Q: What does r2SCAN give for an O vacancy near the interface of amorphous Al2O3 on amorphous In3GaZn2O8 (0.6 Å into the amorphous In3GaZn2O8 from interface 2, total charge 0, reaction: the O vacancy + H2 → 2 H on its cations) (remark: one path at one site in one model; the products have a lower arrangement; not checked against measurements)?
A: The energy change of the reaction (products minus reactants) is -0.46 eV.

Q: What does r2SCAN give for a •Si≡O_3 centre near the polar-face 4H-SiC/SiO$_2$ interface (4.6 Å into the amorphous SiO2 from interface 1, the Si face, (0001), of 4H-SiC against SiO2, total charge 0, reaction: Si• + H2O → Si-OH + H) (remark: one path at one site in one model; not checked against measurements)?
A: The energy change of the reaction (products minus reactants) is -0.49 eV.

Q: What does HISS give for a Si dangling bond back-bonded to three Si atoms near the SiO$_2$/Si(001) interface (0.7 Å into the Si from interface 2, total charge 0, reaction: Si• + H2 → Si-H + H) (remark: one path at one site in one model; the released atom ends up bonded, not free; an end point may not be fully relaxed; the path dips below its end; the same calculation in HSE06 missed its lab check)?
A: The energy change of the reaction (products minus reactants) is 0.13 eV.